{"formula": "rhombohedral Pt₃Ag₄", "sg": "R3, #146", "case": "Au substitutional on Ag (Au_Ag) (site 1 of 2), 1 out of 16", "xc": "HSE06", "substitution energy [eV]": -0.05}
{"formula": "cubic AuIn₂", "sg": "Fm3̄m, #225", "case": "vanadium substitutional on Au, 1 out of 8", "xc": "r2SCAN", "substitution energy [eV]": 1.79}
{"formula": "tetragonal Cr₃Al₄(100) surface", "sg": "I4/mmm, #139", "case": "4.5 Å thick", "xc": "r2SCAN", "remark": "doubtful", "DOS near E_F (about ±0.2 eV) [states/eV per atom]": 0.432, "DOS spin polarization near E_F [%]": 3.71, "maximum local spin moment [Bohr magnetons]": 3.885}
{"formula": "hexagonal Ti₄GaC₂S(112̄0) surface", "sg": "P6̄m2, #187", "case": "7.8 Å thick", "xc": "LDA", "DOS near E_F (about ±0.2 eV) [states/eV per atom]": 0.631}
{"formula": "AlIn4As2Sb3", "sg": "Cm", "xc": "HSE06", "computed energy band gap [eV]": 0.49}
{"formula": "YRhBi2", "sg": "P4/nmm", "case": "(100) surface, 9.0 Å film", "xc": "HSE06", "DOS near E_F (about ±0.2 eV) [states/eV per atom]": 0.278}
{"formula": "Ta2NbAsP2", "sg": "Amm2", "case": "(110) surface, 9.5 Å film", "xc": "r2SCAN", "DOS near E_F (about ±0.2 eV) [states/eV per atom]": 0.407}
{"formula": "hexagonal Ni₃Fe(0001) surface", "sg": "P6₃/mmc, #194", "case": "4.0 Å thick", "xc": "HSE06", "maximum local spin moment [Bohr magnetons]": 3.504}
{"formula": "trigonal CaRu₂O₆", "sg": "P3̄1m, #162", "case": "neutral vacant O site (Va_O), calculated in a cell of 27 atoms", "xc": "PBEsol+SOC", "net spin magnetic moment per cell [Bohr magnetons]": 0.073, "maximum local spin moment [Bohr magnetons]": 0.533, "largest magnitude of the atomic orbital moment μ_L [Bohr magnetons]": 0.013}
{"formula": "MgLa3Pt2AuIn2", "sg": "Amm2", "case": "(010) surface, 13.2 Å film", "xc": "HSE06", "vacuum work function [eV]": 2.71}
{"formula": "Cd3SeTe2", "sg": "P-4m2", "xc": "mBEEF", "computed width of the largest electronic gap close to E_F [eV]": 1.034, "computed energy gap between occupied and unoccupied states [eV]": 1.034}
{"formula": "Au2InSn2Sb", "sg": "R3m", "case": "neutral Sb vacancy, 24-atom cell", "xc": "r2SCAN", "DOS near E_F (about ±0.4 eV) [states/eV per atom]": 0.397}
{"formula": "monoclinic SrIr₅Zn₇", "sg": "C2, #5", "case": "neutral vacant Ir site (Va_Ir) (next to 4 Ir and 6 Zn), calculated in a cell of 26 atoms", "xc": "HSE06", "DOS near E_F (about ±0.4 eV) [states/eV per atom]": 0.353}
{"formula": "tetragonal CuCo₃Al₂", "sg": "P4/mmm, #123", "xc": "PET-OMat-S (machine-learned potential)", "second-order elastic constant C44 [GPa]": 138.2, "Hill-averaged Poisson ratio": 0.271, "isotropic aggregate V_P [km s⁻¹]": 6.458, "aggregate shear-wave velocity V_S [km s⁻¹]": 3.622, "θ_D^el [K]": 532.0}
{"formula": "La4AuAg2Ga", "sg": "R-3m", "xc": "mTASK", "DOS near E_F (about ±0.2 eV) [states/eV per atom]": 0.525}
{"formula": "monoclinic SrH₄O₂I₂", "sg": "C2/m, #12", "case": "Se substitutional on I (Se_I), 1 out of 6", "xc": "HSE06", "computed width of the largest electronic gap close to E_F [eV]": 2.906, "computed energy gap between occupied and unoccupied states [eV]": 1.879, "net spin magnetic moment per cell [Bohr magnetons]": 1, "maximum local spin moment [Bohr magnetons]": 0.634}